crystal & symmetry & system & method & remark & result \\
\hline
cubic Fr$_2$SiCl$_6$ & Fm$\bar{3}$m, #225 & neutral missing Cl atom (VCl), calculated in a cell of 36 atoms & r2SCAN & - & net spin moment of the cell 1 μB; largest spin moment on one atom 0.293 μB \\
trigonal W$_5$CrN$_6$ & P3m1, #156 & neutral W antisite on the Cr site (WCr), calculated in a cell of 48 atoms & HISS & - & net spin moment of the cell 9.222 μB; largest spin moment on one atom 2.101 μB \\
Pb3CdSeTe3 & Pmmm & neutral Pb vacancy (site 2 of 2), 32-atom cell & PBEsol & doubtful & net spin moment of the cell 0.282 μB; largest spin moment on one atom 0.031 μB \\
rhombohedral LiTaF$_6$ & R$\bar{3}$, #148 & Pb dopant on a Li site (PbLi), 1-in-4 replacement & AM05 & - & net spin moment of the cell 1 μB; largest spin moment on one atom 0.253 μB \\
Li2MnTeO6 & C2 & neutral H interstitial, 30-atom cell & r²SCAN+rVV10 & - & net spin moment of the cell 10 μB; largest spin moment on one atom 3.384 μB \\
PrPd3S4 & Pm-3n & Y substituting for Pr, 1 in 4 & PBEsol+SOC & - & net spin moment of the cell 5.923 μB; largest spin moment on one atom 1.841 μB; largest orbital moment on one atom, in size 1.249 μB \\
triclinic CsLi$_2$YBr$_6$ & P1, #1 & Cd dopant on a Li site (CdLi) (site 2 of 2), 1-in-6 replacement & LDA & - & net spin moment of the cell 1 μB; largest spin moment on one atom 0.519 μB \\
monoclinic AgFeZr$_2$F$_{11}$ & C2/m, #12 & Hf dopant on a Zr site (HfZr), 1-in-4 replacement & r2SCAN & - & net spin moment of the cell 8 μB; largest spin moment on one atom 3.580 μB \\
rhombohedral Na$_2$MnTeO$_6$ & R3, #146 & vanadium dopant on a Mn site, 1-in-4 replacement & r2SCAN & - & net spin moment of the cell 10 μB; largest spin moment on one atom 2.638 μB \\
melilite-type K$_2$CoV$_2$O$_7$ & - & N dopant on an O site (N$_{\mathrm{O}}$) (next to 2 V), 1-in-14 replacement & r²SCAN+rVV10 & - & net spin moment of the cell 7 μB; largest spin moment on one atom 2.698 μB \\
MgZn3S3Te & Pm & Li substituting for Zn (site 3 of 3), 8.33% Li & BLYP & doubtful & net spin moment of the cell 0.258 μB; largest spin moment on one atom 0.070 μB \\
cubic TiFeIrGa & F$\bar{4}$3m, #216 & Pt dopant on an Ir site (PtIr), 1-in-8 replacement & SCAN+rVV10 & - & net spin moment of the cell 1.001 μB; largest spin moment on one atom 0.597 μB \\
tetragonal LiF & I4/mmm, #139 & O dopant on a F site (OF), biaxial ε$_∥$ = -1.6% on (001), 12.5% O & PBEsol & - & net spin moment of the cell 1 μB; largest spin moment on one atom 0.672 μB \\
hexagonal Ga$_3$P$_2$As & P6$_3$mc, #186 & neutral missing As atom (VAs), calculated in a cell of 36 atoms & mBEEF & doubtful: the moment doesn't fit the electron count, so bands are partly filled on this k-mesh & net spin moment of the cell 0.875 μB; largest spin moment on one atom 0.112 μB \\
orthorhombic YAlO$_3$ & Pnma, #62 & Sn dopant on an Y site (SnY), 1-in-8 replacement & PBEsol & - & net spin moment of the cell 1 μB; largest spin moment on one atom 0.229 μB \\
Cr5Te6Se2 & C2/m & neutral Te-on-Cr antisite (next to 2 Se and 4 Te), 26-atom cell & HSE06 & - & net spin moment of the cell 26.2 μB; largest spin moment on one atom 3.387 μB \\